Calculated properties

At the GGA-PBEsol level, the (110) surface of Hf2Ru [P4/mmm] (6.8 Å film) shows a work function Φ of 4.23 eV.
According to GGA-PBEsol, the rhombohedral CoPt4(10-11) surface [R-3m] (slab thickness = 7.1 Å) has a work function Φ of 5.62 eV.
According to BLYP, the tetragonal Ti5WZn2(100) surface [I4/mmm] (slab thickness = 11.3 Å) has a work function Φ of 3.30 eV.
At the r²SCAN+rVV10 level, the orthorhombic Sc2Ni2Si(100) surface [Immm] (slab thickness = 7.8 Å) shows a work function Φ of 4.04 eV.
At the HSE06 hybrid DFT level, the (001) surface of Ni4Al [Imma] (11.9 Å film) (remark: doubtful: the cells may be in different spin or electronic states, so their differences needn't come from the stated change) shows a work function Φ of 3.97 eV.
According to r2SCAN meta-GGA, the tetragonal Zr4CoAg(110) surface [P4/mmm] (slab thickness = 4.5 Å) (remark: doubtful) has a work function Φ of 3.67 eV.
According to GGA-PBEsol, a thin (100)-oriented layer of CsK2Au2 (film thickness ~10 Å, plane indexed on the ordered lattice, Na replacing the outermost K atoms) has a work function Φ of 2.51 eV.
At the HSE06 hybrid DFT level, a thin (001)-oriented layer of CaIn2Ir4Ge4 (film thickness ~13 Å, plane indexed on the ordered lattice, Si replacing the outermost Ge atoms) shows a work function Φ of 5.00 eV.
At the BLYP level, a thin (010)-oriented layer of La2C2O (film thickness ~9 Å, plane indexed on the ordered lattice, N replacing the outermost C atoms) shows a work function Φ of 1.19 eV.
At the r2SCAN meta-GGA level, the (100) surface of NbFeNi2 [I4/mmm] (7.2 Å film) (remark: doubtful) shows a work function Φ of 4.29 eV.
According to GGA-PBEsol, the (11-20) surface of Zn2WMoN4 [P-6m2] (4.3 Å film) has a work function Φ of 4.16 eV.
At the GGA-PBEsol level, the monoclinic BaAs3(010) surface [P2_1/c] (slab thickness = 11.7 Å) shows a work function Φ of 3.91 eV.